{"formula": "α-cristobalite SiO2(101) with 4.9 single silanols per nm²", "case": "etch step (*CH2)Si(CH3)3 + HCl(g) → *CH3 + SiCl(CH3)3(g) (HCl breaking the last Si-C back bond), 1.63 nm² cell", "xc": "HSE06-D3(BJ)//r²SCAN+rVV10 with a ωB97M-V cluster correction", "remark": "r2SCAN+rVV10 missed its lab check on barriers", "activation barrier relative to the adsorbed reactants [eV]": 1.11, "transition-state energy relative to the separated reactants [eV]": 0.78, "activation energy of the reverse reaction starting from the adsorbed products [eV]": 2.24, "overall activation energy (maximum energy rise from any state to any later state, desorption included) [eV]": 1.11}
{"formula": "hydroxylated anatase TiO2(001) at a terminal OH coverage of 4.7 nm⁻²", "case": "C atom (in C4H13N2Si; bonded to 3 H and N; 2.2 Å above the adsorbate-free surface's top heavy atom) of the adsorbed product of the step O-H* + SiH(NMe2)3 → O-SiH(NMe2)2* + HNMe2, coverage = 0.78/nm2", "xc": "r²SCAN ΔSCF on r²SCAN+rVV10 geometries", "remark": "not checked against measurements; the real surface's full reconstruction is left out; the product may have lower forms", "C 1s XPS chemical shift vs. gas-phase SiH[N(CH3)2]3 (C bonded to 3 H and N) [eV]": -0.38, "initial-state contribution to ΔEB(C 1s), referenced to the C site with one N and 3 H neighbors in HSi[N(CH3)2]3(g) [eV]": 0.59, "final-state contribution to the C 1s core-level shift vs. C bonded to 3 H and N in gas-phase SiH(NMe2)3 [eV]": -0.97}
{"formula": "amorphous In-Ga oxide (In:Ga = 1:1)", "case": "Ga atom (bonded to 4 O; 2.99 Å from the defect) at interstitial H (charge -1; as H on metal; nearest metals In at 1.8 Å, In at 2.2 Å, In at 2.5 Å, Ga at 3.0 Å and Ga at 3.2 Å)", "xc": "LAK on r²SCAN geometries", "remark": "such values missed their lab check; a learned potential made the glass; usually not the lowest form at this charge", "nuclear quadrupole coupling constant C_Q of ⁷¹Ga [MHz]": -10.7}
{"formula": "hydroxylated β-Ga2O3(010) surface with 5.8 terminal and 5.8 bridging OH groups per nm²", "case": "surface Ga atom (bonded to 5 O, and to O of the adsorbate; 1.8 Å below the adsorbate-free surface's top heavy atom) beside intact adsorbed MeOH, coverage = 0.73/nm2", "xc": "r²SCAN on r²SCAN+rVV10 geometries", "ground-state partial charge on Ga from Bader analysis [e]": 2.01, "q_Bader(Ga) with the core hole (hole charge included) [e]": 2.42}